Simulation summary

We ran r2SCAN molecular dynamics on one impact of a neutral 25 eV He atom on bare W(100) slab (0 K slab, normal-incidence trajectory whose line lies 1.21 Å and 1.58 Å from two W atoms at the top) (remark: the slab is thin for this impact; one trajectory, not a mean) and found that its greatest depth of the He (below the host's highest atom, negative above it) is 9.76 Å.